Calculated properties

rhombohedral ZrN [R3m, No. 160] / HSE06 / mean density of states in a window of roughly ±0.2 eV centred on E_F: 0.067 states/eV per atom
orthorhombic Ca2PdAu [Amm2, No. 38] / PBEsol / mean density of states in a window of roughly ±0.2 eV centred on E_F: 0.413 states/eV per atom / ⟨v_F⟩: 5.572 10⁵ m/s / arithmetic mean of the Voigt and Reuss shear moduli: 23.02 GPa / VRH-averaged elastic modulus E: 60.46 GPa / Drude plasma energy ħω_p averaged over directions: 4.321 eV / mean ρ_0 × λ over crystal directions: 18.10 10⁻¹⁶ Ω m²
monoclinic Sr2O5I [C2, No. 5] / LDA / mean density of states in a window of roughly ±0.2 eV centred on E_F: 0.422 states/eV per atom
ZrCuAuZn [F-43m] / AM05 / mean density of states in a window of roughly ±0.2 eV centred on E_F: 0.359 states/eV per atom / ⟨v_F⟩: 5.220 10⁵ m/s
tetragonal HfAu2 [I4/mmm, No. 139] / PBEsol / mean density of states in a window of roughly ±0.2 eV centred on E_F: 0.482 states/eV per atom / ⟨v_F⟩: 3.018 10⁵ m/s / Drude plasma energy ħω_p averaged over directions: 2.918 eV / ab-plane unscreened plasma frequency: 3.060 eV / intraband plasma energy for polarisation parallel to the c axis: 2.609 eV / mean ρ_0 × λ over crystal directions: 22.55 10⁻¹⁶ Ω m²
orthorhombic Ni2CoIn3 [Cmmm, No. 65] / optB88-vdW / mean density of states in a window of roughly ±0.2 eV centred on E_F: 0.607 states/eV per atom
rhombohedral AgAuSn [R-3m, No. 166] / HSE06 / mean density of states in a window of roughly ±0.2 eV centred on E_F: 0.261 states/eV per atom
tetragonal NiAu [P4/nmm, No. 129] / LDA+SOC / mean density of states in a window of roughly ±0.2 eV centred on E_F: 1.192 states/eV per atom / largest atomic spin magnetic moment: 0.446 μ_B / largest orbital moment magnitude on any atom: 0.052 μ_B
tetragonal CdNbIr2 [P4/mmm, No. 123] / vdW-DF-C09 / mean density of states in a window of roughly ±0.2 eV centred on E_F: 0.694 states/eV per atom / ⟨v_F⟩: 5.435 10⁵ m/s
V4CN3 [Pmm2] / r2SCAN / mean density of states in a window of roughly ±0.2 eV centred on E_F: 0.572 states/eV per atom
monoclinic Ta2W2Cu [C2/m, No. 12] / HSE06 / mean density of states in a window of roughly ±0.2 eV centred on E_F: 0.538 states/eV per atom
hexagonal Au3Ag [P-6m2, No. 187] / WC / mean density of states in a window of roughly ±0.2 eV centred on E_F: 0.293 states/eV per atom / ⟨v_F⟩: 12.46 10⁵ m/s
orthorhombic CoPdCu [Imm2, No. 44] / HSE06 (remark: doubtful: it relaxed to a cell whose proportions differ from the given one's by over 8%) / mean density of states in a window of roughly ±0.2 eV centred on E_F: 0.349 states/eV per atom / spin polarisation near the Fermi level: -38.48 % / largest atomic spin magnetic moment: 2.447 μ_B
tetragonal SrCuSn3 [I4mm, No. 107], lattice parameters set to SrCuGe3 values / r2SCAN / mean density of states in a window of roughly ±0.2 eV centred on E_F: 0.175 states/eV per atom / Drude plasma energy ħω_p averaged over directions: 5.337 eV / ab-plane unscreened plasma frequency: 6.297 eV / intraband plasma energy for polarisation parallel to the c axis: 2.479 eV / mean ρ_0 × λ over crystal directions: 22.18 10⁻¹⁶ Ω m² / ρ_0λ within the basal plane: 16.59 10⁻¹⁶ Ω m²
tetragonal Ta3Co [P4/mmm, No. 123] / LDA / mean density of states in a window of roughly ±0.2 eV centred on E_F: 0.939 states/eV per atom / ⟨v_F⟩: 3.794 10⁵ m/s
MnRhPtAl [F-43m] / AM05+SOC / mean density of states in a window of roughly ±0.2 eV centred on E_F: 0.510 states/eV per atom / largest atomic spin magnetic moment: 3.670 μ_B / largest orbital moment magnitude on any atom: 0.038 μ_B